DFT results

* CaMgSe2 (No. 12): r2SCAN avg. distance from Mg to its 4 NNs 2.689 Å, avg. distance from Ca to its 4 NNs 2.867 Å
* Al4AsS3 (No. 139), +2.4% [001] uniaxial strain: TM density of states N(E) averaged over approximately EF ± 0.2 eV 0.325 states/eV per atom, E_strained − E_unstrained 3.670 meV/atom, uniaxial normal stress (compression negative) 2.853 GPa
* AuGaS2 (No. 122), constrained to the AgGaS2 lattice: HSE06 calculated smallest direct gap 0.961 eV
* CuFrS (No. 63): PBEsol wavenumber of the lowest-lying optical phonon at the Brillouin zone centre (negative if imaginary) 26.27 cm⁻¹, average ε∞ 4.550, long-wavelength refractive index n∞ averaged over polarisation directions 2.133
* zincblende boron nitride, sheared by +0.75% between the [110] and [001] axes: LDA E_strained − E_unstrained 0.479 meV/atom, σ_shear 3.560 GPa
* HgZnSn2Sb4 (I-4), +4.5% shear strain between [110] and [001]: LDA calculated band gap 0.0 eV
* Cu4P2Sr (No. 166): PBEsol calculated band gap 0.0 eV
* Ca4GeMn4Sn3 (No. 107): PBEsol (remark: not the ground state) density of states N(E) averaged over approximately EF ± 0.4 eV 0.822 states/eV per atom, near-EF spin polarization -13.70 %, shear modulus (VRH average) 26.11 GPa, VRH-averaged elastic modulus E 66.46 GPa, elastic modulus C11 79.71 GPa, elastic modulus C12 29.41 GPa
* LaPbSbO6 (P312), at 15 GPa: MACE-MPA-0+D3(BJ) (machine-learned potential) mean atomic volume 13 Å³ per atom
* AgGaMg2S4 (No. 121), constrained to the AgCd2GaS4 lattice: HSE06 calculated smallest direct gap 3.133 eV
* BGa2N2P (No. 44): HSE06 calculated smallest direct gap 2.379 eV
* B2NP (No. 122), +1% [100] uniaxial strain: PET-OMAD-S (machine-learned potential) mean atomic volume 9 Å³ per atom
* gadolinium pyrosilicate (No. 12), at 20 GPa: PBEsol+U maximum spin magnetic moment on a single atom 6.843 Bohr magnetons
* Se2V3 (No. 139), constrained to the Nb3Se2 lattice: LDA density of states N(E) averaged over approximately EF ± 0.2 eV 1.087 states/eV per atom
* AgY2 (No. 123), constrained to the MgY2 lattice: WC density of states N(E) averaged over approximately EF ± 0.2 eV 1.224 states/eV per atom
* N2NbZr (No. 174): TPSS (remark: doubtful: it includes the strain energy of another functional's geometry) formation energy per atom -1.3 eV/atom
* Cu2KNaSe2 (No. 164), -3% (0001) biaxial strain: HSE06 calculated band gap 1.2 eV
* Cu2InAlSeS3 (P1): r2SCAN (remark: without LO-TO splitting) ω_max(Γ) 422 cm⁻¹
* ordered CsI2.5Cl0.5 (No. 166): LDA formation energy per atom -1.2 eV/atom
* AuClCs3I2Rb (No. 6): PBEsol (remark: doubtful) orientationally averaged effective hole mass (harmonic average) 1.193 m0
* AgInO8Te2 (No. 12): PET-MAD-S 1.6 (machine-learned potential) (remark: doubtful: it relaxed to a cell whose proportions differ from the given one's by over 8%) mean atomic volume 16 Å³ per atom
* VPt2Se4Te2 (C2/m): rev-vdW-DF2 (remark: doubtful: it includes the strain energy of another functional's geometry) formation energy per atom -0.3 eV/atom
* MnPd2 (No. 71): PBEsol (remark: not the ground state) incompressibility 156 GPa
* orthorhombic cesium lead bromide (No. 62), -0.8% [010] uniaxial strain: r2SCAN lattice constant a 9.895 Å, unit-cell edge length b 4.574 Å, lattice parameter c 16.96 Å, crystal density 5.016 g/cm³, mean distance to the closest neighbouring atom 3.114 Å, shortest Cs–neighbor distance in the first coordination shell 3.697 Å [expt.: CsPbBr3 (perovskite, Pnma): a = 5.874 Å (on the paper's own axes); unstrained CsPbBr3 (orthorhombic, Pnma): density 4.87 g/cm³ (300 K)]